compound & space group & theory & formation energy per atom [eV per atom] \\
\hline
Ag2HgGeS4 & I-42m & PBEsol & -0.24 \\